When Sc4In3YN8 [Pm] is calculated with PET-MAD-S 1.6 (machine-learned potential), the volume per atom is 12.2 Å^3/atom.

We ran SevenNet-l3i5+D3(BJ) (machine-learned potential) on Al2PSb [R3m] (+2.4% shear strain between [1-100] and [11-20]) (remark: without LO-TO splitting) and found that its highest phonon wavenumber at q = 0 (without LO–TO splitting) is 395 cm^-1.

When ordered In0.5Ga0.25Al0.25P [R3m] is calculated with PBEsol, the electron effective mass m* is 0.10 m_0.

When Nb4V2As5 [Ibam] is calculated with PBE, the a is 7.709 Å, the b-axis length is 18.15 Å and the lattice parameter c is 5.100 Å.

When α-CdSO4 [Pmn21] (+1% biaxial strain in the (100) plane) is calculated with PBE, the electron effective mass m* is 0.43 m_0.

When ordered CuGa0.5In0.5O2 [P-3m1] is calculated with GW (G0W0@PBE), the computed lowest direct band-gap energy E_dir is 2.274 eV.

We ran rVV10 on Ca2Bi2Te5 [P-3m1] and found that its computed E_gap is 0.00 eV.

We ran rSCAN on Ca3CS [Pm-3m] and found that its volume per atom is 23.4 Å^3/atom.

When Ta2V3Si3 [Ibam] is calculated with PBE, the maximum site-projected spin moment is 0.000 μ_B.

We ran WC on ZrCo6Ge6 [P6/mmm] ((11-20) in-plane biaxial strain of +0.8%) and found that its D(E) averaged from about 0.4 eV below to about 0.4 eV above E_F is 0.789 states/eV per atom, its E_strained − E_unstrained is 2.106 meV per atom and its mean in-plane normal stress in the tension-positive convention is 3.126 GPa.

We ran PBE on TaHfCN [Pmm2] and found that its volume per atom is 11.9 Å^3/atom.

We ran MACE-MPA-0+D3(BJ) (machine-learned potential) on Pb2SnTiO6 [P4/mmm] (remark: without LO-TO splitting) and found that its highest phonon wavenumber at q = 0 (without LO–TO splitting) is 728 cm^-1.

When Ni2PCl [P3m1] is calculated with PBEsol, the volumetric mass density is 5.192 g/cm³, the mean nearest-neighbour (NN) spacing is 2.146 Å, the a is 3.103 Å, the lattice parameter c is 7.050 Å and the average nearest-neighbor distance at the 4-coordinate Ni site is 2.231 Å.

When NbWMoS6 [Cm] ((010) in-plane biaxial strain of +3%) is calculated with GFN1-xTB (tight binding), the D(E) averaged from about 0.2 eV below to about 0.2 eV above E_F is 0.649 states/eV per atom, the E_strained − E_unstrained is 10.32 meV per atom and the mean in-plane normal stress in the tension-positive convention is 2.961 GPa.

We ran RPBE on WMo2 [C2/m] and found that its D(E) averaged from about 0.2 eV below to about 0.2 eV above E_F is 0.536 states/eV per atom.

When ordered Sn0.25Si0.25Ge0.5 [P-4m2] (+2.4% uniaxial deformation along [001]) is calculated with PBE, the mean transverse normal strain is -0.615 %.

We ran LDA on LuRu3B2 [P6/mmm] ((0001) in-plane biaxial strain of +1.5%) and found that its D(E) averaged from about 0.2 eV below to about 0.2 eV above E_F is 0.637 states/eV per atom.

When Cs2InBiCl6 [P4/mmm] ([110], [001] shear strain component = +1.5%) is calculated with r2SCAN (remark: doubtful), the D(E) averaged from about 0.2 eV below to about 0.2 eV above E_F is 0.165 states/eV per atom.

When HfZr2Se6 [Immm] is calculated with PBEsol, the volumetric mass density is 6.838 g/cm³, the mean nearest-neighbour (NN) spacing is 2.741 Å, the a is 4.916 Å, the b-axis length is 6.613 Å, the lattice parameter c is 12.47 Å and the average nearest-neighbor distance at the 4-coordinate Se site is 2.816 Å.

We ran PET-OMat-S (machine-learned potential) on Li4InH4 [I4/m] and found that its formation energy is -0.24 eV per atom.

When Cr2GeO4F2 [Pnma] is calculated with r2SCAN+rVV10 (remark: not the ground state), the magnetization M is 0.67 μB per atom.

We ran r2SCAN on tetragonal PdO [P42/mmc] and found that its lowest zone-centre optic mode frequency (negative when imaginary) is 156.6 cm^-1.

We ran r2SCAN+rVV10 on ordered FeSe0.5Te0.5 [P4mm] ((001) in-plane biaxial strain of -1.2%) and found that its magnetization M is 1.19 μB per atom.

When Mo3ReS8 [P-6m2] is calculated with HSE03, the maximum site-projected spin moment is 0.656 μ_B.